According to RPBE at r2SCAN's lattice, the complex formed by gallium-site boron and a missing nitrogen atom in GaN (defect charge +3, Cs point symmetry) has an average distance between the defect B atom and 3 neighboring N atoms of 1.520 angstrom.